DFT results

cubic BN, nearest-neighbor C_N–C_N pair, charge -1, spin 1/2, about C2v symmetry, nucleus: B with 1 C at 1.56 Å and 3 N at 1.57 to 1.58 Å, 1.56 Å from the atom with the most spin, mean of 4 alike
functional: r²SCAN on HSE06 geometries
remark: in a test radical the isotropic part was over 25% off the all-electron value
¹¹B Fermi contact term A_iso: -11.9 MHz
¹¹B anisotropic hyperfine constant b (A∥ = a + 2b): 0.98 MHz